Cs2HfP2 (space group Ibam); r²SCAN+rVV10; density: 4.59 g/cm³; cohesive energy: 3.94 eV/atom
Na₂GeTeO₆ (space group P3̄1c, No. 163); r2SCAN; density: 4.75 g/cm³; energy above competing phases: -47 meV/atom; cohesive energy: 4.22 eV/atom
TaNiAs₂ (space group Pnma, No. 62); r2SCAN; volume: 16.1 Å³ per atom
V₃Re₆Be₂Al (space group Immm, No. 71); r2SCAN; volume: 13.2 Å³ per atom
La2MgTiO6 (space group P21/c); r2SCAN; magnetic moment: 0.00 μB per atom
Sc₄N₃S (space group C2/m, No. 12); r2SCAN; phonon-limited resistivity at 300 K: 19.0 μΩ cm
Ba₂N (space group R3̄m, No. 166); PBEsol; magnetic moment: 0.00 μB per atom
CaMnZnAs2 (space group P3m1); HSE06; calculated least direct gap: 1.54 eV
MgTiRhIr (space group F4̄3m, No. 216); PBEsol; magnetic moment: 0.00 μB per atom
HfBCl (space group P3̄m1, No. 164); r2SCAN; volume: 15.7 Å³ per atom
Li₂BiInTe₄ (space group I4̄2m, No. 121); derived from perturbation theory for the dielectric response (r²SCAN); largest principal refractive index: 3.78; mean Born charge of In: 2.87 e
In₂GaSbSe₃ (space group P3m1, No. 156); r²SCAN+rVV10; volume: 29.0 Å³ per atom
CaMg₄In₅ (space group P4/m, No. 83); r²SCAN, from the optical spectrum; plasma energy of the free electrons: 6.69 eV
Pd₅InSi (space group P4/mmm, No. 123); r2SCAN; plasma energy in r2SCAN: 5.26 eV; resistivity at 300 K of a square wire 8 nm wide in r2SCAN: 20.4 μΩ cm; phonon-limited resistivity at 77 K by Ziman's formula in r2SCAN: 1.37 μΩ cm; rise of the phonon-limited resistivity with temperature at 300 K in r2SCAN: 0.36 % per K; Drude lifetime of the electrons at 300 K in r2SCAN: 23.0 fs; ratio of the highest to the lowest resistivity by direction: 1.06
KAlH₄ (space group P3, No. 143); r2SCAN; density: 1.12 g/cm³; cohesive energy: 2.53 eV/atom; vs expt.: KAlH4 (Pnma): density = 1.24 g/cm³
Ti₂PoS₃ (space group P6̄m2, No. 187), wavelength: 633, thickness: 10; r2SCAN; chroma C*: 11; share of sunlight that a flat surface absorbs: 46 %; transmittance of daylight through a film 10 nm thick: 49 %; width of the hyperbolic range of photon energy: 0.30 eV; contrast of the reflectance between polarisations at 633 nm: 21 points